DFT results

Q: What does DFT-LDA give for the (100) surface of UBi2 in P4/nmm (11.0 Å film) (remark: not the ground state)?
A: The net magnetic moment is 0.63 μB per atom.